Computed values

At the PET-MAD-S 1.6 (machine-learned potential) level, YCuTeS (Cm) shows a ΔEf of -1.32 eV atom⁻¹.
At the r2SCAN level, CuIn5 (P4/mmm) shows a ΔEf of 0.04 eV atom⁻¹.
At the PBEsol level, Al2Zr2O7 (Fd-3m) shows a ΔEf of -2.61 eV atom⁻¹.
At the r2SCAN level, RuCo2NiSi8 (P4/mmm) shows a ΔEf of -0.38 eV atom⁻¹.
According to r²SCAN+rVV10, MnPt5 (Cmmm) has a ΔEf of -0.36 eV atom⁻¹.
At the SevenNet-l3i5 (machine-learned potential) level, HgGaAlS3Se (P1) shows a ΔEf of -0.67 eV atom⁻¹.
According to PBEsol, CaIrNiSi2 (I-4m2) has a ΔEf of -0.80 eV atom⁻¹.
At the r²SCAN+D3(BJ) level, Ca2CuSnN (P4/mmm) shows a ΔEf of -0.55 eV atom⁻¹.
At the HSE06 level, SrYZn4 (Immm) shows a ΔEf of -0.27 eV atom⁻¹.
According to r2SCAN, CaMg2P2O8 (P-3) has a ΔEf of -2.92 eV atom⁻¹.
According to BEEF-vdW, HgP2 (P6_3/mmc) (remark: doubtful: it relaxed to a cell whose proportions differ from the given one's by over 8%) has a ΔEf of 0.04 eV atom⁻¹.
According to PBEsol, Sc3IrGa5 (P-62m) has a ΔEf of -0.77 eV atom⁻¹.
According to MS-B86bl, WMoSiGe3 (Amm2) (remark: doubtful: it includes the strain energy of another functional's geometry) has a ΔEf of -0.17 eV atom⁻¹.
According to PET-MAD-S 1.6 (machine-learned potential), TiMo5 (C2/m) has a ΔEf of -0.13 eV atom⁻¹.
According to r2SCAN, Pb3SSeTe (P3m1) has a ΔEf of -0.43 eV atom⁻¹.
At the r2SCAN level, Pb4Cd2SeTe5 (P3m1) shows a ΔEf of -0.49 eV atom⁻¹.
At the MACE-MPA-0 (machine-learned potential) level, Na2Al2S3Te (C2) shows a ΔEf of -1.08 eV atom⁻¹.
At the r2SCAN level, Ba4CaO5 (I4/m) shows a ΔEf of -2.79 eV atom⁻¹.
At the WC level, Mo2Mn3Si (R-3m) (remark: doubtful: it includes the strain energy of another functional's geometry) shows a ΔEf of -0.27 eV atom⁻¹.
According to rSCAN, SrAuSi3 (I4mm) (remark: doubtful: it includes the strain energy of another functional's geometry) has a ΔEf of -0.35 eV atom⁻¹.
According to HSE06, NbCu (P4/mmm) (remark: doubtful: it includes the strain energy of another functional's geometry) has a ΔEf of 0.15 eV atom⁻¹.
According to rMS-RPBEl, CaLaAu4 (Imm2) has a ΔEf of -0.79 eV atom⁻¹.
According to r2SCAN, KBeP (P-6m2) has a ΔEf of -0.56 eV atom⁻¹.
At the r2SCAN level, Y4Co2Pt2BC (I4/mmm) shows a ΔEf of -0.62 eV atom⁻¹.
At the r2SCAN level, BaBiSbO6 (P312) shows a ΔEf of -1.78 eV atom⁻¹.
According to PBEsol, HfRhCuAl (F-43m) has a ΔEf of -0.63 eV atom⁻¹.
According to PET-OMAD-S (machine-learned potential), Sc2YN3 (P2_1/m) has a ΔEf of -1.98 eV atom⁻¹.
At the PBEsol level, Ba2PtCuN (P4/mmm) shows a ΔEf of -0.39 eV atom⁻¹.
When Th3N4 (R-3m) is measured, the formation enthalpy is -309 kcal/mol (298 K). At the r2SCAN level, Th3N4 (R-3m) shows a ΔEf of -1.85 eV atom⁻¹.
At the r2SCAN level, ZrCdIn2 (P4/mmm) shows a ΔEf of -0.33 eV atom⁻¹.
At the HSE06 level, MgHg2Se2Te (Imm2) shows a ΔEf of -0.60 eV atom⁻¹.
At the r²SCAN+SOC level, CsGeTeS2 (P1) shows a ΔEf of -0.70 eV atom⁻¹.